Computed values

Calculations on surface dissociation of adsorbed P2 to 2 adsorbed P atoms on the silicon-terminated (110) facet of Mo3Si with rev-vdW-DF2 yield a P–P distance at the transition state (breaking bond) of 3.70 Å, a magnitude of the TS imaginary frequency with the slab atoms held fixed of 103 cm⁻¹, a net adsorbate charge at the transition state from Bader analysis of -1.39 e and a ΔE_ZPE‡ for the forward reaction of -0.01 eV.